First-principles data

Pt1 Te2 Ti6 (P-62m, hexagonal)
functional: r2SCAN meta-GGA
reflectivity (450 nm): 51 %
reflectivity (550 nm): 54 %
reflectivity (633 nm): 59 %
reflectivity (650 nm): 60 %

Ag1 Ba3 (Immm, orthorhombic)
functional: r2SCAN meta-GGA
reflectivity (450 nm): 42 %
reflectivity (550 nm): 44 %
reflectivity (633 nm): 48 %
reflectivity (650 nm): 48 %

Ga2 Hf1 Pd1 (Pnma, orthorhombic)
functional: r2SCAN meta-GGA
reflectivity (450 nm): 53 %
reflectivity (550 nm): 58 %
reflectivity (633 nm): 54 %
reflectivity (650 nm): 54 %

Co2 Cu1 Hf3 (Cmmm, orthorhombic)
functional: r2SCAN meta-GGA
reflectivity (450 nm): 44 %
reflectivity (550 nm): 44 %
reflectivity (633 nm): 46 %
reflectivity (650 nm): 46 %

YSc2Ag (P4mm)
functional: r2SCAN meta-GGA
reflectivity (450 nm): 46 %
reflectivity (550 nm): 50 %
reflectivity (633 nm): 53 %
reflectivity (650 nm): 54 %

Ir1 Zn2 (I4/mmm, tetragonal)
functional: r2SCAN meta-GGA
reflectivity (450 nm): 47 %
reflectivity (550 nm): 48 %
reflectivity (633 nm): 55 %
reflectivity (650 nm): 56 %

Cu1 Ru1 Sc2 (P4/mmm, tetragonal)
functional: r2SCAN meta-GGA
reflectivity (450 nm): 46 %
reflectivity (550 nm): 47 %
reflectivity (633 nm): 49 %
reflectivity (650 nm): 50 %

Fe1 Hf1 Sb1 (F-43m, cubic)
functional: r2SCAN meta-GGA
reflectivity (450 nm): 44 %
reflectivity (550 nm): 41 %
reflectivity (633 nm): 43 %
reflectivity (650 nm): 43 %

MgAu3Sn (Pmmn)
functional: r2SCAN meta-GGA
reflectivity (450 nm): 70 %
reflectivity (550 nm): 77 %
reflectivity (633 nm): 79 %
reflectivity (650 nm): 79 %

SrAgZn2Sn (Imm2)
functional: r2SCAN meta-GGA
reflectivity (450 nm): 53 %
reflectivity (550 nm): 54 %
reflectivity (633 nm): 56 %
reflectivity (650 nm): 56 %

Ag1 Sc1 Si1 (Pnma, orthorhombic)
functional: r2SCAN meta-GGA
reflectivity (450 nm): 48 %
reflectivity (550 nm): 53 %
reflectivity (633 nm): 57 %
reflectivity (650 nm): 57 %

Al6 Sc1 Y2 (P6/mmm, hexagonal)
functional: r2SCAN meta-GGA
reflectivity (450 nm): 53 %
reflectivity (550 nm): 49 %
reflectivity (633 nm): 52 %
reflectivity (650 nm): 53 %

Ag1 Hf2 Zn6 (P6/mmm, hexagonal)
functional: r2SCAN meta-GGA
reflectivity (450 nm): 49 %
reflectivity (550 nm): 55 %
reflectivity (633 nm): 54 %
reflectivity (650 nm): 54 %

Ge5 Pt2 Y5 (C2/m, monoclinic)
functional: r2SCAN meta-GGA
reflectivity (450 nm): 45 %
reflectivity (550 nm): 45 %
reflectivity (633 nm): 50 %
reflectivity (650 nm): 51 %

Ir1 Ni1 Zr2 (Amm2, orthorhombic)
functional: r2SCAN meta-GGA
reflectivity (450 nm): 50 %
reflectivity (550 nm): 54 %
reflectivity (633 nm): 57 %
reflectivity (650 nm): 57 %

Al1 Li1 Nb1 Os1 (F-43m, cubic)
functional: r2SCAN meta-GGA
reflectivity (450 nm): 43 %
reflectivity (550 nm): 49 %
reflectivity (633 nm): 48 %
reflectivity (650 nm): 49 %

Au1 Fe4 Pt5 (P4/mmm, tetragonal)
functional: r2SCAN meta-GGA
reflectivity (450 nm): 60 %
reflectivity (550 nm): 61 %
reflectivity (633 nm): 60 %
reflectivity (650 nm): 60 %

ordered SrIr2In0.5Ga1.5 (P-4m2, tetragonal)
functional: r2SCAN meta-GGA
reflectivity (450 nm): 55 %
reflectivity (550 nm): 60 %
reflectivity (633 nm): 60 %
reflectivity (650 nm): 60 %

LaAlGe (P63/mmc)
functional: r2SCAN meta-GGA
reflectivity (450 nm): 42 %
reflectivity (550 nm): 45 %
reflectivity (633 nm): 50 %
reflectivity (650 nm): 53 %

Nb2 Ni1 Rh1 (I4/mmm, tetragonal)
functional: r2SCAN meta-GGA
reflectivity (450 nm): 57 %
reflectivity (550 nm): 67 %
reflectivity (633 nm): 69 %
reflectivity (650 nm): 69 %

Ca1 Ni2 Zn9 (P6/mmm, hexagonal)
functional: r2SCAN meta-GGA
reflectivity (450 nm): 60 %
reflectivity (550 nm): 62 %
reflectivity (633 nm): 56 %
reflectivity (650 nm): 56 %

Co2 Hf1 Ta3 (Fmm2, orthorhombic)
functional: r2SCAN meta-GGA
reflectivity (450 nm): 56 %
reflectivity (550 nm): 58 %
reflectivity (633 nm): 61 %
reflectivity (650 nm): 61 %

Ag2 Al1 Zn3 (C2/m, monoclinic)
functional: r2SCAN meta-GGA
reflectivity (450 nm): 80 %
reflectivity (550 nm): 78 %
reflectivity (633 nm): 79 %
reflectivity (650 nm): 79 %

B6 Ta2 V1 (P6/mmm, hexagonal)
functional: r2SCAN meta-GGA
reflectivity (450 nm): 55 %
reflectivity (550 nm): 66 %
reflectivity (633 nm): 72 %
reflectivity (650 nm): 73 %